Calculated properties

When the BaIrPtGa₂(100) surface (P4/nmm) (t_film = 10.9 Å) is calculated with r2SCAN-L (remark: doubtful: it includes the strain energy of another functional's geometry), the surface energy is 0.96 J/m².